Calculated properties

According to WC, chromium tantalate (CrTaO$_{4}$) (space group Pmn2$_{1}$) has a net spin moment of 0.5 μB per atom.
According to DFT (PBEsol), perovskite YTiO3 (space group Pnma) has an electronic density of states near the Fermi level (within about 0.4 eV) of 0.519 states/eV per atom.
At the r2SCAN+D4 level, Cd substituting for Al (site 2 of 4) in InAl2N3 (space group P3m1) (1 in 12) (remark: doubtful: it includes the strain energy of another functional's geometry) shows an energy of substitution of 5.3 eV.
At the MACE-MPA-0 (machine-learned potential) level, La2AlGaO6 (space group R-3) shows a Hill-averaged shear modulus G$_{H}$ of 91.68 GPa, a Young's modulus (Voigt–Reuss–Hill average) of 235.2 GPa, a maximum phonon frequency at Γ (simulation cell) of 687.6 1/cm and a mixing enthalpy with respect to R$\bar{3}$c LaGaO$_{3}$ and R$\bar{3}$c LaAlO$_{3}$ of 3.047 meV/atom.
According to PBE+D3(BJ), a sheet of TiPtSe2Te2 (space group P3m1) (1 layer) has a ΔH$_{f}$ of -0.5 eV/atom.
According to r2SCAN+rVV10, Sb on the S site (site 1 of 4) in Mo$_{3}$S$_{8}$W (space group Pmm2) (substituted fraction x = 1/16) (remark: doubtful: the moment doesn't fit the electron count, so bands are partly filled on this k-mesh) has a net spin magnetization integrated over the cell of 0.875 μ_B and a maximum local spin moment of 0.163 μ_B.
According to DFT (PBEsol), a (1 1 0)-oriented surface of CrN$_{2}$Ti (space group P4/mmm) (thickness t = 8.3 Å) has an electronic density of states near the Fermi level (within about 0.2 eV) of 0.457 states/eV per atom, a degree of spin polarisation around E$_{F}$ of 30.60 % and a maximum local spin moment of 2.183 μ_B.
At the DFT (PBE) level, a (1 0 0)-oriented surface of t-hafnium dioxide (thickness t = 5.4 Å) shows a conduction band minimum below the vacuum level of 2.2 eV. Measurements on HfO2 (phase not stated) find an electron affinity of 2.7 eV.